DFT results

Q: What does PET-OMAD-S (machine-learned potential) give for Ta₂WN₃ in P3, #143 (-4.5% biaxial strain in the (0001) plane)?
A: The volume is 10.3 Å³/atom.

Task: estimate the DFT-r2SCAN result for Rh2CoBi in I4/mmm.
Answer: volume 15.5 Å³/atom

Q: What does DFT-r2SCAN give for CdZn₄O₅ in Immm, #71 (+1.5% uniaxial strain along [010])?
A: The volume is 10.6 Å³/atom.

Task: estimate the MACE-MPA-0 (machine-learned potential) result for TiTaFeCo in F-43m (-1% biaxial strain in the (001) plane).
Answer: volume 13.7 Å³/atom

Task: estimate the PET-MAD-S 1.6 (machine-learned potential) result for CaRhCl₆ in R-3, #148.
Answer: volume 23.9 Å³/atom

Q: What does PET-OMat-S (machine-learned potential) give for antiperovskite Ti₃InN (+2% biaxial strain in the (001) plane)?
A: The volume is 15.1 Å³/atom.

Q: What does DFT-r2SCAN give for RbCoGaF₆ in P-31m, #162?
A: The volume is 16.6 Å³/atom.

Task: estimate the DFT-r2SCAN result for Hf₆SnBi₂ in P-62m, #189 (+1.5% uniaxial strain along [0001]).
Answer: volume 22.9 Å³/atom

Q: What does BEEF-vdW give for Pb₂TeSe₆ in P-31m, #162?
A: The volume is 27.8 Å³/atom.

Task: estimate the AM05 result for Cd6S2SeTe3 in Cm (-2% biaxial strain in the (001) plane).
Answer: volume 30.1 Å³/atom

Task: estimate the GAM result for YCu₄Al₂ in I4/mmm, #139 (-1.2% biaxial strain in the (001) plane).
Answer: volume 15.1 Å³/atom

Task: estimate the MACE-MPA-0 (machine-learned potential) result for Sr2BiTaO6 in Fm-3m.
Answer: volume 16.0 Å³/atom

Q: What does DFT-r2SCAN give for ZrTa2W8 in C2/m?
A: The volume is 16.6 Å³/atom.

Q: What does DFT-PBEsol give for Rb₂NiBrCl₂I in Amm2, #38?
A: The volume is 34.0 Å³/atom.

Task: estimate the GAM result for In₇GaSb₅As₃ in P3m1, #156.
Answer: volume 35.0 Å³/atom

Q: What does r²SCAN+SOC give for V2Re7 in P-3m1 (-0.8% biaxial strain in the (0001) plane)?
A: The volume is 14.3 Å³/atom.